Calculated properties

formula; symmetry; theory; result
cubic Fr₂MnCl₆; Fm3̄m; r2SCAN+U+rVV10 shifted to the HSE06 gap; "direct absorption coefficient at 589 nm 0.00 per μm; ideal solar conversion efficiency of a 0.5 micron thick PV cell without phonon-assisted absorption 11.2 %"
tetragonal La₄ScMg₅; P4/mmm; DFT (r2SCAN); DOS(EF) 0.80 per eV per atom
orthorhombic Y₂CoRuAl; Imm2; DFT (r2SCAN); "shortest Co–Ru distance 2.41 angstrom; shortest Co–Al distance 2.54 angstrom; shortest Y–Co distance 2.93 angstrom"
HfFe4Rh; F-43m; DFT (r2SCAN); "interband ε2 at 3 eV 15; interband ε2 at 5 eV 10"
SrNiCuSi2; I-4m2; DFT (r2SCAN); "PDOS(EF) of strontium 4d orbitals per eV per atom of Sr 0.48; PDOS(EF) of nickel 3d orbitals per eV per atom of Ni 0.76; PDOS(EF) of copper 3d orbitals per eV per atom of Cu 0.16; PDOS(EF) of silicon 3p orbitals per eV per atom of Si 0.47"
B8 barium monoxide; -; r2SCAN shifted to the HSE06 gap; "threshold energy for direct absorption of 1 per micrometer 3.88 eV; computed onset–gap separation (E_onset − E_gap) 0.07 eV; threshold energy for direct absorption of 10 per micrometer 4.97 eV; direct absorption coefficient at 589 nm 0.00 per μm; ideal solar conversion efficiency of a 0.5 micron thick PV cell without phonon-assisted absorption 0.1 %"
orthorhombic Sr₃Au₄Al₄; Immm; DFT (r2SCAN); "interband ε2 at 3 eV 12; interband ε2 at 5 eV 5.1"
IrBiP; P21/c; hybrid DFT (HSE06); "computed minimum direct band gap 0.63 eV; computed band-gap energy (incl. SOC) 0.44 eV; computed smallest direct gap including spin–orbit coupling (SOC) 0.51 eV"
rhombohedral CaPt₆Ga₁₂; R3̄m; DFT (r2SCAN); "unscreened Drude ħω_p 2.27 eV; lowest plasmon frequency 15.34 eV; solar energy absorption of an opaque layer 42 %; fraction of daylight transmitted by a 10-nm-thick film 15 %; spectral width of the indefinite-permittivity range 0.00 eV; mean interband ε″ (800–2500 nm) 33"
tetragonal MgZnPo₂; I4̄2d; r2SCAN+rVV10 shifted to the HSE06 gap; "zero-frequency electronic refractive index 2.84; clamped-ion dielectric permittivity ε(∞) 8.04; refractive index at 589 nm 3.17; long-wavelength Δn 0.012; refractive-index anisotropy at 589 nm 0.014; threshold energy for direct absorption of 1 per micrometer 1.25 eV"
C18H15FO; Pc; r2SCAN+rVV10 shifted to the HSE06 gap; "zero-frequency electronic refractive index 1.79; clamped-ion dielectric permittivity ε(∞) 3.20; refractive index at 589 nm 1.84; long-wavelength Δn 0.168; refractive-index anisotropy at 589 nm 0.200; Abbe coefficient 21"
rhombohedral TlAuCl₂; R3̄m; r2SCAN+rVV10; "electron effective mass for density of states calculations 1.9 mₑ; effective DOS Nc (T = 300 K) 6.3e+19 cm^-3; energy offset of the second conduction band from the first 2.15 eV; hole effective mass 1.4 mₑ; hole density-of-states effective mass 9.2 mₑ; Nv at 300 K 7e+20 cm^-3"